ordered AlAs0.5Sb0.5 [Pmn21, No. 31], phosphorus dopant on an arsenic site (P(As)), 1 in 8 / PBEsol / cell length a 4.177 Å / lattice constant b 8.372 Å / lattice constant c 5.891 Å / average of the 4 shortest interatomic distances from the doping site 2.410 Å / per-atom volume change ΔV/V_0 -0.729 %
PtSSe [P3m1, No. 156], freestanding sheet, 2 layers / rev-vdW-DF2 (remark: doubtful) / EA 4.5 eV
Si2CN4(1 0 0) slab [Aea2, No. 41], 8.3 Å film / HSE06@PBE / ionization potential (IP) 7.4 eV
SbI3 [P-31m, No. 162], neutral iodine vacancy (V(I)), 24-atom cell, I-rich / LDA (remark: doubtful: it includes the strain energy of another functional's geometry) / formation energy 2.2 eV
AuIn2 [Fm-3m, No. 225], neutral gold vacancy (V(Au)), 24-atom cell / PBEsol / density of states within about 0.4 eV of the Fermi energy 0.349 states/eV per atom
ordered Sc0.75In0.25N(1 0 0) slab [I4/mmm, No. 139], 6.8 Å film / HSE03 / computed smallest valence-to-conduction band gap at the same k-point 2.068 eV
wurtzite ZnS(11-20) slab, 9.5 Å film / PET-OMAD-S (machine-learned potential) / surface formation energy 0.5 J/m2
TaSiC2 [P63mc, No. 186] / PBEsol (remark: without LO-TO splitting) / highest optical phonon frequency at Γ 712 1/cm